Calculated properties

alpha-SnO in P4/nmm, tetragonal, sheet, number of layers: 1 / rev-vdW-DF2 / heat of formation -1.36 eV per atom